LuBi2U3Te3 (P6_3/mcm) / r²SCAN+rVV10 / density 10.89 g/cm³ / energy above competing phases 70 meV/atom / cohesive energy 4.74 eV/atom / states at Fermi level 0.46 per eV per atom
La5Ni2Sn (I4/mcm) / r²SCAN / volume 28.4 Å³ per atom
Ti2CP (P6_3/mmc) / r²SCAN / formation energy -1.13 eV per atom
Cd13Sb10 (P-1), gap: HSE06, wavelength: 589, thickness: 500 / r²SCAN+rVV10 / calculated Kane energy of the transition across the least direct gap 0.76 eV
Be3P4O13 (P1) / r²SCAN / density 2.40 g/cm³ / energy above competing phases 18 meV/atom / cohesive energy 5.64 eV/atom
GdBi2O4Br (P4/mmm) / r²SCAN / largest atomic moment 6.89 μB / magnetisation 0.00 T / lead of parallel spins over the best other order -1 meV per magnetic atom
NaTl2InF6 (Fm-3m) / r²SCAN / volume 16.2 Å³ per atom
cubic strontium difluoride / r²SCAN0 / formation energy -4.32 eV per atom [experimental value: formation enthalpy -1217.1 kJ/mol, or -4.2048 eV/atom (cubic, 298 K)]